Simulation summary

[r²SCAN] Ga2CuCa3 [Pnma]: mean Bader charge (Ca) = 1.32 e, mean Bader charge (Cu) = -0.93 e, mean Bader charge (Ga) = -1.51 e
[r²SCAN] SnAg2La [P63/mmc]: mean Bader charge (La) = 1.55 e, mean Bader charge (Ag) = -0.59 e, mean Bader charge (Sn) = -0.37 e
[r²SCAN+rVV10] Nb3SeI3Br4 [P3m1]: mean Bader charge (Nb) = 1.41 e, mean Bader charge (Se) = -0.71 e, mean Bader charge (I) = -0.45 e, mean Bader charge (Br) = -0.54 e
[r²SCAN] SnGaAu3 [C2/m]: mean Bader charge (Au) = -0.51 e, mean Bader charge (Ga) = 0.74 e, mean Bader charge (Sn) = 0.78 e
[r²SCAN+rVV10] NaK2IBr6 [P-1]: mean Bader charge (K) = 0.86 e, mean Bader charge (Na) = 0.88 e, mean Bader charge (I) = 0.75 e, mean Bader charge (Br) = -0.56 e
[r²SCAN] AlAg2Li2 [C2/m]: mean Bader charge (Li) = 0.85 e, mean Bader charge (Ag) = -1.17 e, mean Bader charge (Al) = 0.65 e
[r²SCAN] NiBiIO6 [P-31c]: mean Bader charge (Bi) = 2.14 e, mean Bader charge (Ni) = 1.34 e, mean Bader charge (I) = 3.59 e, mean Bader charge (O) = -1.18 e
[r²SCAN] IrZr2Si [P21/m]: mean Bader charge (Zr) = 1.63 e, mean Bader charge (Ir) = -2.27 e, mean Bader charge (Si) = -0.98 e
[r²SCAN] IrW3Ta4 [Pmmm]: mean Bader charge (Ta) = 0.93 e, mean Bader charge (W) = -0.66 e, mean Bader charge (Ir) = -1.72 e
[r²SCAN] Ga12Pt7La2 [P-6]: mean Bader charge (La) = 1.63 e, mean Bader charge (Pt) = -1.36 e, mean Bader charge (Ga) = 0.52 e
[r²SCAN] GaCdNaF6 [P-31c]: mean Bader charge (Na) = 0.90 e, mean Bader charge (Cd) = 1.56 e, mean Bader charge (Ga) = 2.20 e, mean Bader charge (F) = -0.78 e
[r²SCAN] Ac3TlRb4O8 [R-3m]: mean Bader charge (Rb) = 0.81 e, mean Bader charge (Tl) = 1.38 e, mean Bader charge (Ac) = 2.18 e, mean Bader charge (O) = -1.40 e
[r²SCAN+rVV10] C15H8ClN2O3Re [C2/m]: mean Bader charge (N) = -1.34 e, mean Bader charge (H) = 0.11 e, mean Bader charge (Re) = 1.56 e, mean Bader charge (C) = 0.31 e, mean Bader charge (O) = -1.22 e, mean Bader charge (Cl) = -0.68 e
[r²SCAN+U] LiV3O13P3 [P21/m]: mean Bader charge (Li) = 0.93 e, mean Bader charge (V) = 2.12 e, mean Bader charge (P) = 3.89 e, mean Bader charge (O) = -1.46 e
[r²SCAN] Zn3CuRh4 [I4/mmm]: mean Bader charge (Rh) = -0.41 e, mean Bader charge (Cu) = 0.22 e, mean Bader charge (Zn) = 0.47 e
[r²SCAN] Nb2Zr2Sr3O12 [R-3m]: mean Bader charge (Sr) = 1.65 e, mean Bader charge (Zr) = 2.66 e, mean Bader charge (Nb) = 2.91 e, mean Bader charge (O) = -1.34 e
[r²SCAN] HfTi2C3 [P-3m1]: mean Bader charge (Hf) = 2.01 e, mean Bader charge (Ti) = 1.81 e, mean Bader charge (C) = -1.87 e
[r²SCAN] NaSr3Y(PO4)3F [P-3]: mean Bader charge (Na) = 0.90 e, mean Bader charge (Sr) = 1.69 e, mean Bader charge (Y) = 2.34 e, mean Bader charge (P) = 3.86 e, mean Bader charge (O) = -1.59 e, mean Bader charge (F) = -0.86 e
[r²SCAN+rVV10] Ac2ONI [I-4m2]: mean Bader charge (Ac) = 2.04 e, mean Bader charge (O) = -1.44 e, mean Bader charge (N) = -1.84 e, mean Bader charge (I) = -0.81 e
[r²SCAN] YMg2Ag2Sn2 [R-3m]: mean Bader charge (Y) = 1.60 e, mean Bader charge (Mg) = 1.54 e, mean Bader charge (Ag) = -1.10 e, mean Bader charge (Sn) = -1.24 e
[r²SCAN] Al2Sc5Sb [I4/mcm]: mean Bader charge (Sc) = 1.21 e, mean Bader charge (Al) = -1.99 e, mean Bader charge (Sb) = -2.10 e
[r²SCAN] V3NiS6 [P-1]: mean Bader charge (Ni) = 0.81 e, mean Bader charge (V) = 1.55 e, mean Bader charge (S) = -0.91 e
[r²SCAN+U] IrMnMg2O6 [R3]: mean Bader charge (Mg) = 1.76 e, mean Bader charge (Mn) = 1.90 e, mean Bader charge (Ir) = 1.91 e, mean Bader charge (O) = -1.22 e
[r²SCAN] Ni3Ge2 [Pnma]: mean Bader charge (Ni) = -0.12 e, mean Bader charge (Ge) = 0.19 e
[r²SCAN] LaCuSnS3 [Pnma]: mean Bader charge (La) = 1.90 e, mean Bader charge (Cu) = 0.48 e, mean Bader charge (Sn) = 1.10 e, mean Bader charge (S) = -1.16 e
[r²SCAN+rVV10] C4H4N6O2 [P21/c]: mean Bader charge (C) = 1.38 e, mean Bader charge (H) = 0.51 e, mean Bader charge (O) = -1.25 e, mean Bader charge (N) = -0.84 e
[r²SCAN] Nb4Bi5AgO18 [Cm]: mean Bader charge (Ag) = 0.72 e, mean Bader charge (Bi) = 1.99 e, mean Bader charge (Nb) = 2.85 e, mean Bader charge (O) = -1.23 e
[r²SCAN] MoTa [P21/m]: mean Bader charge (Ta) = 0.47 e, mean Bader charge (Mo) = -0.47 e
[r²SCAN] Cu2KRbF8 [I-4]: mean Bader charge (Rb) = 0.93 e, mean Bader charge (K) = 0.92 e, mean Bader charge (Cu) = 1.58 e, mean Bader charge (F) = -0.63 e
[r²SCAN+U] Ni3Mn2SbP6O24 [P1]: mean Bader charge (Ni) = 1.51 e, mean Bader charge (Mn) = 1.90 e, mean Bader charge (Sb) = 3.22 e, mean Bader charge (P) = 3.89 e, mean Bader charge (O) = -1.45 e
[r²SCAN] Au2DySi2 [I4/mmm]: mean Bader charge (Dy) = 1.69 e, mean Bader charge (Au) = -0.95 e, mean Bader charge (Si) = 0.10 e
[r²SCAN+rVV10] Ba2AsSe4 [P21/m]: mean Bader charge (Ba) = 1.47 e, mean Bader charge (As) = 0.49 e, mean Bader charge (Se) = -0.86 e